Computed values

We ran HSE on Al on Ge's site in rutile GeO2 (P42/mnm) (net spin 1 μB at charge 0 and 0 μB at charge -1) (remark: such energies were too low in their lab check) and found that its vertical emission energy if radiative (electron capture at charge 0) is 2.22 eV and its vertical photoionization energy (hole release from charge 0) is 1.55 eV.
When Ti on Ga's site next to interstitial H in beta-Ga2O3 (C2/m) (charge +1, spin 1/2, on the Ga site with 6 O at a mean 2.00 Å, about C1 symmetry, nucleus: Ga with 4 O at 1.83 to 1.87 Å, 3.42 Å from the atom with the most spin) is calculated with PBEsol on HSE06 geometries, the quadrupole coupling eQVzz/h of ⁶⁹Ga is 16.3 MHz and the net spin on the atom (in its Voronoi cell) is 0.002 electrons.
When the reaction HBr(g) → HBr(surface, split or whole) on otherwise clean (10-10) surface of β-Si3N4 at an adsorbed HBr coverage of 1.5 nm⁻² (lateral cell area of 1.32 nm²) is calculated with r2SCAN+rVV10 (remark: not checked against measurements; a rebuilt layer, which a real surface needn't reach), the mean reaction energy (from zero up to this coverage) is -4.32 eV and the mean reaction energy (from 0.8 per nm² up to this coverage) is -4.44 eV.
We ran r2SCAN+rVV10 with HSE06 band edges on interstitial Ar in α-Bi2Te3 (best-case growth conditions for incorporation, μ_Ar = 0 eV with the elemental standard state as zero) (remark: a lower state may be missing; not converged with the cell's size; the defect may not keep this charge in a larger cell; not checked against measurements) and found that its formation energy with Fermi level at valence band top (charge +1) is 2.37 eV.
When the reaction Ir(cod)(Cp)* → Ir(Cp)* + cod* on Ir(111) precovered with 1.2 (Cp) per nm² (1.61 nm² cell, cod: 1,5-cyclooctadiene) is calculated with optB88-vdW//rev-vdW-DF2 (remark: the same calculation in rev-vdW-DF2 missed its lab check on clean surfaces' barriers; a stray imaginary mode, so a lower structure may lie near; DFT didn't follow the whole path), the activation barrier from the adsorbed reactant is 2.23 eV and the energy of the transition state relative to the gas-phase reactant is 0.97 eV.
When Ge diffusion via vacancies in V2N (P-31m) (substituting for V, as a complex with a vacant V site) is calculated with optB86b-vdW on r2SCAN geometries (remark: not checked against measurements; the host rearranges differently round the pair and the lone vacancy), the solute-vacancy binding energy (positive if they attract) is 1.07 eV.
When EtSH adsorbed on AlN(0001), with OH on three in four of the top Al atoms and H2O on the rest (coverage 1.00 per nm², intact) is calculated with r2SCAN+rVV10 (remark: the slab has an unscreened polarization field; the surface is metastable, as it has a lower form), the deformation energy of the surface is 0.13 eV, the deformation energy of the adsorbate is 0.00 eV, the interaction energy of the deformed adsorbate and surface is -0.59 eV and the nonlocal dispersion term of the adsorption energy is -0.23 eV.
We ran HSE on a Mg-vacancy complex in diamond (C) (charge -2, spin 1, about D3d symmetry, nucleus: C with 4 C at 1.53 to 1.55 Å, 2.43 Å from the atom with the most spin, mean of 6 alike) and found that its isotropic ¹³C hyperfine coupling a is 6.35 MHz, its axial ¹³C hyperfine coupling b (A∥ = a + 2b) is 1.10 MHz, its net spin on the atom (in its Voronoi cell) is 0.015 electrons, its net s spin on the atom (in its PAW sphere) is 0.002 electrons and its net p spin on the atom (in its PAW sphere) is 0.010 electrons.
When a substrate-free ZrO2 film 6 cation layers thick, cut parallel to the (-111) plane of the monoclinic P21/c crystal (unpassivated slab, 2×1 in-plane supercell, 1 Si in place of Zr per 89 Å², dopants mid-slab) is calculated with one-shot HSE06 on r2SCAN+rVV10 orbitals and geometries (remark: not checked against measurements; the k-mesh can miss a band edge), the ionisation energy (face with the higher vacuum level) is 7.61 eV, the ionisation energy (face with the lower vacuum level) is 7.42 eV, the electron affinity (face with the higher vacuum level) is 2.64 eV, the electron affinity (face with the lower vacuum level) is 2.45 eV and the computed band gap (counting any surface states) is 4.97 eV.
When the etch step (*Si)SiCl3 + HCl(g) → *SiH + SiCl4(g) (HCl breaking the last Si-Si back bond; once the site has reacted with 2 HCl) on (2×1) Si0.5Ge0.5(100) with one chlorine atom chemisorbed on each atom of the surface dimers (at the Si initially coordinated to three Cl (2.04, 2.04, 2.04 Å) and one Si (2.38 Å), cleavage of its 2.38 Å bond, 1.22 nm² surface cell) is calculated with r2SCAN+rVV10 (remark: this method missed its lab check on barriers; a higher saddle may lie on the way; a lower path may exist; includes the strain of a crowded layer; one random arrangement of the alloy), the activation barrier (from the adsorbed state) is 1.90 eV, the transition-state energy (relative to the separated reactants) is 1.73 eV and the overall barrier (largest rise from any state to a later one, desorption included) is 1.90 eV.
We ran r²SCAN on Re_i in amorphous Ta50Si20N30 (geometry-optimized from the largest cavities, site average) (remark: a learned potential made the glass) and found that its Bader charge of Re (at the easiest hop's saddle) is -0.64 e, its Bader volume of Re (at the easiest hop's saddle) is 19.5 Å³, its magnetic moment of Re (at the easiest hop's saddle) is 0 μB and its distance from Re to its nearest atom (at the easiest hop's saddle) is 2.25 Å.
We ran HSE06 on r2SCAN geometries on an O atom (bonded to 4 In; 3.54 Å from the defect) at interstitial H (charge -1; as a hydroxyl; nearest metals In at 2.6 Å, In at 2.6 Å, In at 2.9 Å, In at 3.2 Å and In at 3.5 Å) in amorphous indium gallium oxide with an atomic In:Ga ratio of 3:1 (remark: such values missed their lab check; a learned potential made the glass; metals trap two of the electrons, and in HSE06 such forms are almost never as stable as charge +1) and found that its quadrupole coupling C_Q of ¹⁷O is -1.65 MHz.
When an O atom (in C4H9O; bonded to C, and to Hf of the surface) of reacted tBuOH (split into C4H9O (on Hf) and H (on O)) on bare monoclinic HfO2(-111) (coverage 0.76 per nm²) is calculated with r2SCAN ΔSCF on r2SCAN+rVV10 geometries (remark: its lab check passed, but had no case like this; other products may be lower), the core-level O 1s binding energy (from the vacuum level of the adsorbate-free surface, calibrated to one measured line) is 535.59 eV, the core-level O 1s binding-energy shift (relative to the substrate's own line) is 0.11 eV, the initial-state part of the O 1s shift (relative to the substrate's own line) is -0.45 eV and the final-state (screening) part of the O 1s shift (relative to the substrate's own line) is 0.56 eV.
We ran RPBE//rev-vdW-DF2 on AlH2_ads + CuI_ads → AlH2I_ads + Cu_ads on mixed Al/Cu-terminated θ-CuAl2(101) and found that its activation barrier from the separately adsorbed reactants is 0.19 eV.
We ran r2SCAN+rVV10//rev-vdW-DF2 on the reaction Ti(N(CH3)2)3(Cp)* → Ti(N(CH3)2)3* + (Cp)* on Si-terminated C54-TiSi2(111) precovered with 7.7 CH3 per nm² (1.82 nm² cell) (remark: the same calculation in rev-vdW-DF2 missed its lab check on clean surfaces' barriers; the surface itself rearranges; an adsorbed state may be short-lived; only an estimate, as no saddle converged) and found that its activation barrier from the adsorbed reactant is 2.29 eV.
When the gas-phase ligand exchange between Zr(N(CH3)2)4 and Si2H6 yielding Zr(N(CH3)2)3(SiH3) and SiH3N(CH3)2 is calculated with PW6B95-D3(BJ)//ωB97X-D3(BJ) (remark: not checked against measurements), the reaction enthalpy at 298 K is 28.5 kJ/mol.
When the reaction SiClN(CH3)2* → SiN(CH3)2* + Cl* on Si-terminated MnP-type RhSi(011) (axes b < a < c) is calculated with optB88-vdW//rev-vdW-DF2 (remark: the same calculation in rev-vdW-DF2 missed its lab check), the activation barrier from the adsorbed reactant is 0.57 eV.
We ran RPBE//r2SCAN+rVV10 on the reaction O-Ti(C5Me5)(OMe)2* + O3 → O-Ti(OMe)2(C5Me5O3)* (oxidant's insertion; following O-H* + Ti(C5Me5)(OMe)3 → O-Ti(C5Me5)(OMe)2* + MeOH; the grafted Ti is bonded to one O of the surface) on hydroxylated α-cristobalite SiO2(101) with 4.9 single silanols per nm² (1.63 nm² slab cell) (remark: not checked against measurements) and found that its adsorption energy before reaction (negative if bound) is 0.01 eV and its reaction energy (from the separated reactants to the product) is 0.07 eV.
We ran HSE06 on r2SCAN+rVV10 geometries on polar orthorhombic HfO2 doped with 3.12% Sr (cation-site basis) with both compensating (1.56%) and uncompensated (1.56%) vacancies on the O sites (σ = 0, Hf31SrO62 SQS (one configuration), homogeneous P reversal through Pbcm, O anions traversing the metal planes) and found that its computed band gap (at the transition state) is 2.28 eV.
When Pca2₁ ZrO2 with 6.25% La on cation sites, compensated by vacancies on 1.56% of O sites (uniform cation-plane-crossing switching path through Pbcm (oxygen crosses), (111) film, ε_biax = 0%, one quasirandom Zr30La2O63 cell) is calculated with DFT-LDA (remark: the same calculation in r2SCAN+rVV10 missed its lab check; real films switch at far lower fields), the intrinsic coercive field from the path's steepest slope (forward) is 16.0 MV/cm and the intrinsic coercive field from the path's steepest slope (backward) is 14.8 MV/cm.
When an unsupported (111) film with a thickness of 1.39 nm, made of TiAl (P4/mmm) (slab of 6 atomic layers, Miller indices based on the 4-atom cell) is calculated with RPBE on rescaled r2SCAN geometries (remark: this method missed its lab check on elements' work functions), the work function is 4.20 eV.
When V_O near the GeO2/Ge(001) interface (5.1 Å into the amorphous GeO2 from interface 2, total charge 0, reaction: Ge-Ge + H2O → Ge-OH + H-Ge) is calculated with RPBE (remark: one path at one site in one model; may include a change elsewhere in the stack; not checked against measurements), the reaction energy (final less initial state) is -0.32 eV.
When Rh(Me-amd)(CO)2 adsorbed on Rh(111) precovered with 10.2 O per nm² (1.57 nm² cell, Me-amd: N,N'-dimethylacetamidinate) is calculated with r2SCAN+rVV10//rev-vdW-DF2 (remark: the same calculation in rev-vdW-DF2 missed its lab check on clean surfaces; the slab's lower magnetic state isn't used), the adsorption energy (negative if bound) is -2.61 eV.
When a free-standing 2.08 nm thick (0001) film of Pt2Al3 (P-3m1) (20 atomic layers, both faces Al-terminated and cut 0.97 Å above the next Pt layer) is calculated with RPBE on rescaled r2SCAN geometries, the density of states at the Fermi level is 0.185 states/(eV atom).